Simulation summary

At the PBEsol level, Na2SrPbCl6 in R3 (on the lattice of Na2SrPbBr6) (remark: without LO-TO splitting) shows a highest Γ-point phonon frequency of 201 1/cm. According to HSE06, PtZnGe4N4 in P42/mcm, No. 132 (remark: without LO-TO splitting) has a highest Γ-point phonon frequency of 1180 1/cm. At the PBEsol level, B2 FeV (-3% biaxial strain in (001), no Poisson relaxation) (remark: without LO-TO splitting) shows a highest Γ-point phonon frequency of 239 1/cm. According to HSEsol, WAl in P4/mmm, No. 123 (in the unit cell of TiAl) (remark: without LO-TO splitting) has a highest Γ-point phonon frequency of 341 1/cm. According to SevenNet-l3i5 (machine-learned potential), Nb2Fe in P-3m1, No. 164 (pressurized to 2.5 GPa) (remark: doubtful: it relaxed to a cell whose proportions differ from the given one's by over 8%; without LO-TO splitting) has a highest Γ-point phonon frequency of 347 1/cm. At the PBEsol level, Cs2LiAlF6 in P-3m1, No. 164 (in the unit cell of Cs2LiRhF6) (remark: without LO-TO splitting) shows a highest Γ-point phonon frequency of 636 1/cm. At the HSE06 level, PdAu3N in Pm-3m, No. 221 (remark: without LO-TO splitting) shows a highest Γ-point phonon frequency of 517 1/cm. According to PBEsol, Mg2Sc6NO in Fm-3m, No. 225 (remark: without LO-TO splitting) has a highest Γ-point phonon frequency of 441 1/cm. According to PBEsol, Li4CuNBrCl in Imm2 (+1% biaxial strain in the (010) plane) (remark: without LO-TO splitting) has a highest Γ-point phonon frequency of 743 1/cm. According to vdW-DF2, SrAg5 in P6/mmm, No. 191 (remark: without LO-TO splitting) has a highest Γ-point phonon frequency of 156 1/cm. At the PBEsol level, Sn2O in P-3m1, No. 164 (remark: without LO-TO splitting) shows a highest Γ-point phonon frequency of 160 1/cm. According to r2SCAN, AgCu3O2 in P2, No. 3 (in the unit cell of InCu3O2) (remark: without LO-TO splitting) has a highest Γ-point phonon frequency of 613 1/cm. At the MACE-MPA-0 (machine-learned potential) level, PdPtGeSi in Pmc21, No. 26 (remark: without LO-TO splitting) shows a highest Γ-point phonon frequency of 331 1/cm. According to PBEsol, Nb2V4N3 in C2, No. 5 (remark: without LO-TO splitting) has a highest Γ-point phonon frequency of 719 1/cm. According to PBEsol, WMn2Pt in P4/mmm, No. 123 (remark: without LO-TO splitting) has a highest Γ-point phonon frequency of 267 1/cm. According to PET-MAD-S 1.6 (machine-learned potential), Al4GaNPAs3 in Cm, No. 8 (remark: without LO-TO splitting) has a highest Γ-point phonon frequency of 666 1/cm.